Simulation summary

At the DFT-HSE06 level, neutral Ag on the Mg site in MgY<sub>2</sub>Ag<sub>5</sub> (I4/mmm) (32-atom simulation cell, with respect to the elemental phases) (remark: doubtful: it includes the strain energy of another functional's geometry) shows a defect formation energy of 0.32 eV.

According to DFT-r2SCAN, a neutral Au vacancy (site 1 of 3) in Ca2Au4AgAl3 (P-4m2) (30-atom cell) has a density of states within about 0.4 eV of the Fermi level of 0.401 states/eV per atom.

At the DFT-PBEsol level, TlAgSnFCl<sub>5</sub> (Imm2) shows a mean electron mass of 0.60 electron masses.

According to HSE12, Ag2CdGeS4 (I-42m) has a computed band gap of 2.02 eV. Measurements on Ag2CdGeS4 (orthorhombic) find a band gap of 2.32 eV.

At the HISS level, Hf<sub>2</sub>NiC(110) surface (Cmcm) (film thickness 13.1 Å) shows a work function of 3.34 eV.

According to DFT-PBEsol, TiPd<sub>4</sub>Al<sub>3</sub>(11-20) surface (R-3m) (film thickness 10.9 Å) has a surface energy of 1.49 J/m².

According to HSEsol, CdSnAsSb(010) surface (Cc) (film thickness 4.5 Å) has a computed band gap of 1.37 eV.

At the DFT-HSE06 level, CaMg<sub>6</sub>Zn<sub>6</sub>(10-11) surface (P6/mmm) (film thickness 4.2 Å) shows a computed band gap of 0.00 eV.

According to r2SCAN+SOC, the (110) surface of ScPt5Zn4 (P4/mmm) (6.1 Å film) (remark: doubtful: it includes the strain energy of another functional's geometry) has a surface energy of 1.62 J/m².

According to MGGAC, a sheet of TiZrTaSe6 (R3) (2 layers) has a computed band gap of 0.00 eV.

According to DFT-r2SCAN, ordered In<sub>0.5</sub>Ga<sub>1.5</sub>NSb(010) surface (Cm) (film thickness 3.8 Å) has a surface energy of 0.20 J/m².

At the PET-OMat-S (machine-learned potential) level, marcasite-type nickel diselenide (Pnnm) shows an energy of formation of -0.25 eV per atom. In experiments on NiSe2 (Pa-3), the formation enthalpy is -108.78 kJ/mol.